Simulation summary

Si vacancy close to the SiO2/strained Si0.75Ge0.25(001) interface (in-plane lattice constant of Si), 0.6 Å from interface 2 on the Si0.75Ge0.25 side, at a site with 2 O and 2 Si nearest neighbours by HSE06 (remark: one site in one model; one charge is only metastable; includes a wider rearrangement of the stack; not converged with the cell's size; this method missed its lab check) -> vertical charge transition level above the Si0.75Ge0.25 VBM (charge +1 → 0) 0.24 eV, reorganisation energy released in charge state 0 after vertical charge transition from +1 0.30 eV, configuration-coordinate difference ΔQ between the +1 and 0 charge states 2.6 amu^½ Å